Computed values

We ran CCSD(T)//ωB97X-D3(BJ) on the gas-phase dissociative ionization e⁻ + ReOCl → ReCl + O⁺ + 2 e⁻ (remark: not checked against measurements; some of this molecule's thresholds have a large triples correction; a ground state's spin is unsure) and found that its 0 K thermochemical threshold energy is 20.12 eV.